First-principles data

At the PET-OMat-S (machine-learned potential) level, a neutral Ta vacancy in C14 Cr<sub>2</sub>Ta (36-atom cell, Ta-rich) shows a defect formation enthalpy ΔH<sub>f</sub> of 4.58 eV.
At the MACE-MPA-0 (machine-learned potential) level, a neutral Ti vacancy (site 3 of 3) in CP<sub>4</sub>Ti<sub>5</sub> in C2/m, No. 12 (30-atom cell, from the pure elements) shows a defect formation enthalpy ΔH<sub>f</sub> of 4.57 eV.
According to vdW-DF2, a neutral C vacancy (site 1 of 4) in C<sub>5</sub>Mo<sub>4</sub>Ti<sub>4</sub> in Cm, No. 8 (26-atom cell, from the pure elements) (remark: doubtful: it includes the strain energy of another functional's geometry) has a defect formation enthalpy ΔH<sub>f</sub> of 1.54 eV.
According to SevenNet-0 (machine-learned potential), a neutral Mn vacancy in CaMnSi in P4/nmm (24-atom cell, from the pure elements) has a defect formation enthalpy ΔH<sub>f</sub> of 0.94 eV.
At the PBEsol level, a neutral N vacancy (3-fold site) in N<sub>3</sub>NaSi<sub>2</sub> in Cm, No. 8 (36-atom cell, from the pure elements) (remark: doubtful: it relaxed to a cell whose proportions differ from the given one's by over 8%) shows a defect formation enthalpy ΔH<sub>f</sub> of 5.66 eV.
At the PET-OMAD-S (machine-learned potential) level, a neutral C vacancy (site 1 of 2) in C<sub>5</sub>GeSi<sub>6</sub> in P31m, No. 157 (36-atom cell, from the pure elements) shows a defect formation enthalpy ΔH<sub>f</sub> of 3.29 eV.
According to PBE, a neutral Ni-on-Si antisite in CoNi<sub>3</sub>Si<sub>8</sub> in Fmmm, No. 69 (24-atom cell, from the pure elements) has a defect formation enthalpy ΔH<sub>f</sub> of 0.19 eV.
According to PBE+D3(BJ), a neutral Sn vacancy (site 1 of 2) in MoReS<sub>8</sub>Sn<sub>2</sub> in P3m1, No. 156 (36-atom cell, from the pure elements) has a defect formation enthalpy ΔH<sub>f</sub> of 3.46 eV.
At the PET-OMat-S+D3(BJ) (machine-learned potential) level, a neutral Br vacancy in zirconium nitride bromide (ZrNBr) in Pmmn, No. 59 (24-atom cell, from the pure elements) shows a defect formation enthalpy ΔH<sub>f</sub> of 3.27 eV.
At the r2SCAN level, a neutral Ti-on-Hf antisite in HfN<sub>3</sub>TiZr in P3m1, No. 156 (24-atom cell, from the pure elements) (remark: doubtful) shows a defect formation enthalpy ΔH<sub>f</sub> of 0.05 eV.
At the SevenNet-l3i5 (machine-learned potential) level, a neutral O vacancy (3-fold site) in HfO<sub>8</sub>SiZr<sub>2</sub> in I-4, No. 82 (24-atom cell, from the pure elements) shows a defect formation enthalpy ΔH<sub>f</sub> of 6.33 eV.
According to SevenNet-l3i5 (machine-learned potential), a neutral C-on-Al antisite (4-fold site) in rhombohedral tetraaluminium tricarbide (under -1.5% of biaxial strain in the (0001) plane, 28-atom cell, C-rich) has a defect formation enthalpy ΔH<sub>f</sub> of 4.19 eV.
At the r2SCAN level, a neutral Zn vacancy (site 1 of 2) in MgO<sub>3</sub>Zn<sub>2</sub> in P6<sub>3</sub>mc, No. 186 (48-atom cell, from the pure elements) shows a defect formation enthalpy ΔH<sub>f</sub> of 6.17 eV.
At the PBE+D3(BJ) level, a neutral Sb-on-Te antisite (3-fold site) in diantimony tritelluride (Sb<sub>2</sub>Te<sub>3</sub>) in R-3m, No. 166 (35-atom cell, Te-rich) shows a defect formation enthalpy ΔH<sub>f</sub> of 0.86 eV.
At the AM05 level, a neutral Si-on-Ge antisite (6-fold site) in SnGe4SiN8 in C2/m (28-atom cell, from the pure elements) (remark: doubtful: it includes the strain energy of another functional's geometry) shows a defect formation enthalpy ΔH<sub>f</sub> of -2.21 eV.
At the LDA level, a neutral Cu interstitial in MgSnSb2 in R3m (28-atom cell, from the pure elements) (remark: doubtful: it includes the strain energy of another functional's geometry) shows a defect formation enthalpy ΔH<sub>f</sub> of 0.30 eV.
According to PBE+D3(BJ), a neutral interstitial Cu atom in ordered Mg<sub>0.5</sub>Zn<sub>0.5</sub>O in P3m1, No. 156 (36-atom cell, from the pure elements) (remark: doubtful: it includes the strain energy of another functional's geometry) has a defect formation enthalpy ΔH<sub>f</sub> of 3.87 eV.
At the rev-vdW-DF2 level, a neutral As vacancy (next to 4 Ga) in ordered Ga<sub>0.5</sub>Al<sub>0.5</sub>As in R3m, No. 160 (32-atom cell, from the pure elements) (remark: doubtful: it includes the strain energy of another functional's geometry) shows a defect formation enthalpy ΔH<sub>f</sub> of 2.76 eV.
At the PBEsol level, a neutral Si vacancy (site 7 of 7) in ordered Sn<sub>0.125</sub>Si<sub>0.875</sub> in P3m1, No. 156 (32-atom cell, Si-rich) shows a defect formation enthalpy ΔH<sub>f</sub> of 3.07 eV.
At the PET-OMat-S (machine-learned potential) level, a neutral Si vacancy (5-fold site) in BaPtSi3 in I4mm (25-atom cell, from the pure elements) shows a defect formation enthalpy ΔH<sub>f</sub> of 1.33 eV.
According to rev-vdW-DF2, a neutral N vacancy (site 2 of 2) in boron nitride (BN) in P-6m2, No. 187 (36-atom cell, N-rich) has a defect formation enthalpy ΔH<sub>f</sub> of 8.05 eV.
At the r2SCAN level, a neutral O interstitial in WO3 in Pm-3m (32-atom cell, O-rich) shows a defect formation enthalpy ΔH<sub>f</sub> of 3.43 eV.
At the r2SCAN level, a neutral Ag-on-Li antisite (next to 8 Li) in AgLi<sub>3</sub> in Fm-3m, No. 225 (32-atom cell, Li-rich) shows a defect formation enthalpy ΔH<sub>f</sub> of 0.30 eV.
According to MACE-MPA-0 (machine-learned potential), a neutral Li-on-Nb antisite (site 1 of 2) in LiNaNb<sub>2</sub>O<sub>6</sub> in R3, No. 146 (40-atom cell, from the pure elements) has a defect formation enthalpy ΔH<sub>f</sub> of 9.55 eV.